Computed values

According to r2SCAN, Ge dopant on the Si sublattice at the C core of the 30° Shockley partial on the basal plane in SiC (space group P6_3mc, No. 186) (4H polytype, Burgers vector 1/3⟨1-100⟩, line along ⟨11-20⟩, glide plane (0001), core structure: glide set, with its core atoms paired along the line, one defect per 12.3 Å of line) has a distance from Ge to its nearest atom (in the bulk, charge 0) of 1.95 Å, a Löwdin charge of Ge (in the bulk, charge 0) of 0.89 e and a relaxation volume (in the bulk, charge 0) of 3.0 Å³. At the r2SCAN level, Ge replacing Hf at the I2 fault, (0001) plane, in Hf (space group P6_3/mmc, No. 194) shows a distance from Ge to its nearest atom (on the site nearest the fault plane) of 3.08 Å, a distance from Ge to its nearest atom (far from the fault) of 3.066 Å and a relaxation volume (far from the fault) of -9.6 Å³. According to PBEsol, Ge solute substituting for Ta at the 71° mixed dislocation with Burgers vector 1/2⟨111⟩ in Ta (space group Im-3m, No. 229) (b = 1/2⟨111⟩, ξ ∥ ⟨111⟩, (110) glide plane, defect repeated periodically every 8.5 Å along the line) has a distance from Ge to its nearest atom (at the core) of 2.57 Å, a Löwdin charge of Ge (at the core) of -0.40 e, a distance of its best site from the core's centre of 1.4 Å and an excess Voronoi volume of its best site in the clean core of -4.4 %. According to r2SCAN, Ge_i at the core of the undissociated 60° dislocation in Si (space group Fd-3m, No. 227) (Burgers vector 1/2⟨110⟩, line along ⟨110⟩, glide plane (111), core structure: glide set, with a 5/7 ring and its core atoms paired along the line, one defect per 15.4 Å of line) has a distance from Ge to its nearest atom (at the core, charge 0) of 2.39 Å, a Löwdin charge of Ge (at the core, charge 0) of -0.13 e, a distance of its best site from the core's centre (charge 0) of 1.3 Å and an excess Voronoi volume of its best site in the clean core (charge 0) of 2.4 %.